Simulation summary

Mn5Co6Si (Immm, orthorhombic), +3% equibiaxial strain in (001) by r2SCAN -> calculated bandgap energy 0.00 eV